Simulation summary

Compound	Symmetry	System	Functional	WF [eV]
ThCr2Si2C	P4/mmm, tetragonal	(001) surface plane	r²SCAN	2.88
CoAl4	Cmmm, orthorhombic	(110) surface plane, NM calculation	r²SCAN	4.28
Zr6P2O	C2/m, monoclinic	(310) surface plane	r²SCAN	3.70
Ni3B	Pnma, orthorhombic	(101) surface plane, NM calculation	DFT-LDA	5.10
TaRhGa	Pnma, orthorhombic	(101) surface plane	r²SCAN	4.49
Hf4AlC3	P63/mmc, hexagonal	(10-10) surface plane	r²SCAN	3.71
Y3GeN2	P63/mmc, hexagonal	(21-30) surface plane	DFT-LDA	2.68
Ac4AsTe3	Cmmm, orthorhombic	(201) surface plane	r²SCAN	2.45
Nd2GaTe	R-3m, rhombohedral	(10-14) surface plane	r²SCAN	3.55
Ta3Ni2	I4/mmm	(001) surface, no spin	r²SCAN	4.74
Sc4S	R-3m, rhombohedral	(0001) surface plane	r2SCAN+rVV10	3.67
Mn4FeGa	C2/m	(11-2) surface	r²SCAN	4.44
Co2AlSn	Fm-3m, cubic	(110) surface plane	r²SCAN	4.58
Dy3SiS2	Immm, orthorhombic	(010) surface plane	r²SCAN	2.92
Li4YAs2	R-3m, rhombohedral	(10-11) surface plane	r²SCAN	1.66
Mn10Sn3Ge3	P-62m, hexagonal	(10-10) surface plane	r²SCAN	4.55